Calculated properties

Compound & Space group & Method & Result \\
\hline
K2CeBiTe4 & P2/m & r²SCAN+rVV10 & minimum Bi–Te interatomic distance 3.17 Å; minimum Ce–Te interatomic distance 3.20 Å; minimum K–Te interatomic distance 3.49 Å \\
Y2Cr2C3 & C2/m & DFT-r2SCAN & minimum Cr–C interatomic distance 1.97 Å; minimum Y–C interatomic distance 2.42 Å \\
monoclinic NiHg$_{2}$Cs$_{2}$Br$_{8}$ & C2/m & r²SCAN+U+rVV10 & minimum Hg–Br interatomic distance 2.47 Å; minimum Ni–Br interatomic distance 2.50 Å; minimum Cs–Br interatomic distance 3.54 Å \\
monoclinic Cu$_{3}$AsO$_{6}$ & C2/c & DFT-r2SCAN & minimum As–O interatomic distance 1.81 Å; minimum Cu–O interatomic distance 1.94 Å \\
LiPu2N3 & Immm & DFT-r2SCAN & minimum Li–N interatomic distance 2.22 Å; minimum Pu–N interatomic distance 2.28 Å \\
triclinic Na$_{6}$OsO$_{8}$ & P$\bar{1}$ & DFT-r2SCAN & O–O nearest-neighbor distance 1.46 Å; minimum Os–O interatomic distance 1.86 Å; minimum Na–O interatomic distance 2.18 Å \\
triclinic ScMg$_{2}$I$_{6}$ & P$\bar{1}$ & r²SCAN+rVV10 & minimum Mg–I interatomic distance 2.91 Å; minimum Sc–I interatomic distance 2.97 Å \\
tetragonal RuNiBa$_{2}$Si$_{2}$ & P$\bar{4}$m2 & r²SCAN+rVV10 & minimum Ni–Si interatomic distance 2.33 Å; minimum Ru–Si interatomic distance 2.33 Å; minimum Ba–Si interatomic distance 3.33 Å \\